We ran RPA@r2SCAN on COSe (space group R3m) and found that its ΔH$_f$ is -0.37 eV atom⁻¹.